Simulation summary

crystal & symmetry & method & heat of formation [eV/atom] \\
\hline
Ac$_2$Ir$_3$Sn$_5$ intermetallic & #72 & r²SCAN & -0.65 \\
V$_5$Ge$_4$ (vanadium germanide) & #19 & r²SCAN & -0.30 \\
ZrBeSi (zirconium beryllium silicide) & #194 & PBEsol & -0.80 \\
Pb$_2$Ta$_2$O$_7$ (lead pyrotantalate) & #36 & HSE06 & -2.31 \\